DFT results

With PBE+D3, we obtain for InP3O9 (indium metaphosphate) [No. 9] (remark: doubtful) a m_h* (harmonic average over directions) of 3.362 m0.